First-principles data

At the optB88-vdW//r2SCAN+rVV10 level, the reaction [C2H2N3]* + Mo(CO)6 → [C2H2N3]Mo(CO)5* + CO at a full inhibitor layer of 1,2,4-triazole (bound by triazole + OH* → C2H2N3* + H2O; 3.4 per nm²), less one molecule per cell, on amorphous SiO2 with 4.1×10¹⁴ OH/cm² (slab cell with a surface area of 1.45 nm²) (remark: not checked against measurements; from a constrained structure, not a true saddle; one patch of a glass that a learned potential made; the slab has a lower form) shows a ΔETS (vs. separated reactants) of 0.56 eV and an Ea from the adsorbed state of 1.41 eV.